{"formula": "BiNbTiV", "sg": "I4/mmm", "xc": "AM05", "remark": "doubtful: it includes the strain energy of another functional's geometry", "mixing energy relative to Ti2VBi and Nb2VBi in the P4/mmm structure [meV per atom]": -2.980}